First-principles data

Task: estimate the MACE-MPA-0 (machine-learned potential) result for a neutral In vacancy (site 4 of 5) in In7AlAs8 in Pmm2 (32-atom cell, from the pure elements).
Answer: E_f 2.0 eV